DFT results

According to MACE-MPA-0 (machine-learned potential), VCo2 intermetallic in Immm has a formation energy of -0.07 eV per atom. At the HSE06+D3(BJ) level, InSbSe3 in Cmc21 shows a formation energy of -0.45 eV per atom. According to DFT (LDA), AsP5 in Cm (remark: doubtful: it relaxed to a cell whose proportions differ from the given one's by over 8%) has a formation energy of 0.04 eV per atom. At the optPBE-vdW level, CaP2O6 in C2/m shows a formation energy of -2.46 eV per atom. When CaP2O6 (amorphous) is measured, the formation enthalpy is -587 kcal/mol, or -2.828 eV/atom (298 K, glassy). At the MACE-MPA-0 (machine-learned potential) level, ZrSiCSn in P3m1 shows a formation energy of 0.41 eV per atom. At the DFT-r2SCAN level, the magnesium beryllium selenide MgBeSe2 in Cm shows a formation energy of -1.15 eV per atom. According to DFT-HSE06, C2Si3Ge5 in R3m has a formation energy of 0.49 eV per atom. According to DFT-r2SCAN, HfScCu intermetallic in I4mm has a formation energy of -0.09 eV per atom.